Computed values

Q: What does r2SCAN+rVV10 give for PdBiTe (Pmn21, #31)?
A: The imaginary part of the interband dielectric function at 0.5 eV is 35, the imaginary part of the interband dielectric function at 0.75 eV is 31, the imaginary part of the interband dielectric function at 1 eV is 23, the imaginary part of the interband dielectric function at 1.25 eV is 27, the imaginary part of the interband dielectric function at 1.5 eV is 27 and the imaginary part of the interband dielectric function at 2 eV is 25.

Q: What does r²SCAN give for WTiHf (Imma, #74)?
A: The imaginary part of the interband dielectric function at 0.5 eV is 118, the imaginary part of the interband dielectric function at 0.75 eV is 42, the imaginary part of the interband dielectric function at 1 eV is 31, the imaginary part of the interband dielectric function at 1.25 eV is 35, the imaginary part of the interband dielectric function at 1.5 eV is 28 and the imaginary part of the interband dielectric function at 2 eV is 24.

Q: What does r²SCAN give for Sr2Pd3Sn4 (Fmmm)?
A: The imaginary part of the interband dielectric function at 3 eV is 8.9 and the imaginary part of the interband dielectric function at 5 eV is 5.5.

Q: What does r2SCAN+rVV10 give for GaCe3Br3 (Pm-3m, #221)?
A: The imaginary part of the interband dielectric function at 0.5 eV is 21, the imaginary part of the interband dielectric function at 0.75 eV is 14, the imaginary part of the interband dielectric function at 1 eV is 15, the imaginary part of the interband dielectric function at 1.25 eV is 11, the imaginary part of the interband dielectric function at 1.5 eV is 12 and the imaginary part of the interband dielectric function at 2 eV is 7.4.

Task: estimate the r²SCAN result for Ta2Tl2O7 (Fd-3m, #227).
Answer: imaginary part of the interband dielectric function at 3 eV 3.9 and imaginary part of the interband dielectric function at 5 eV 8.5

Task: estimate the r²SCAN result for lukkulaisvaaraite (Pd14Ag2Te9).
Answer: imaginary part of the interband dielectric function at 3 eV 8.6 and imaginary part of the interband dielectric function at 5 eV 6.4

Task: estimate the r²SCAN result for ZnAu2Mg (I-4m2, #119).
Answer: imaginary part of the interband dielectric function at 3 eV 9.8 and imaginary part of the interband dielectric function at 5 eV 3.7

Task: estimate the r²SCAN result for RaAgO2 (P4/mmm).
Answer: imaginary part of the interband dielectric function at 3 eV 2.1 and imaginary part of the interband dielectric function at 5 eV 1.6

Task: estimate the r²SCAN result for Zn4Zr3Mg (I4/mmm, #139).
Answer: imaginary part of the interband dielectric function at 3 eV 17 and imaginary part of the interband dielectric function at 5 eV 6.9

Q: What does r²SCAN give for Al8IrY2 (P4/mmm, #123)?
A: The imaginary part of the interband dielectric function at 3 eV is 17 and the imaginary part of the interband dielectric function at 5 eV is 11.

Task: estimate the r²SCAN result for CrMg2H6 (Fm-3m, #225).
Answer: imaginary part of the interband dielectric function at 3 eV 1.8 and imaginary part of the interband dielectric function at 5 eV 2.2

Task: estimate the r²SCAN result for Sn2Ga3Ir6B2 (P-62m, #189).
Answer: imaginary part of the interband dielectric function at 3 eV 10 and imaginary part of the interband dielectric function at 5 eV 10

Q: What does r²SCAN give for InMg3Y4 (R-3m, #166)?
A: The imaginary part of the interband dielectric function at 0.5 eV is 39, the imaginary part of the interband dielectric function at 0.75 eV is 19, the imaginary part of the interband dielectric function at 1 eV is 20, the imaginary part of the interband dielectric function at 1.25 eV is 23, the imaginary part of the interband dielectric function at 1.5 eV is 23 and the imaginary part of the interband dielectric function at 2 eV is 18.

Q: What does r²SCAN give for AlGa4In (C2/m, #12)?
A: The imaginary part of the interband dielectric function at 3 eV is 14 and the imaginary part of the interband dielectric function at 5 eV is 2.7.

Q: What does r²SCAN give for Cu2BaAs4 (Fddd, #70)?
A: The imaginary part of the interband dielectric function at 0.5 eV is 17, the imaginary part of the interband dielectric function at 0.75 eV is 16, the imaginary part of the interband dielectric function at 1 eV is 12, the imaginary part of the interband dielectric function at 1.25 eV is 11, the imaginary part of the interband dielectric function at 1.5 eV is 12 and the imaginary part of the interband dielectric function at 2 eV is 14.

Task: estimate the r²SCAN result for In5Au2La4 (P2/m, #10).
Answer: imaginary part of the interband dielectric function at 3 eV 11 and imaginary part of the interband dielectric function at 5 eV 5.8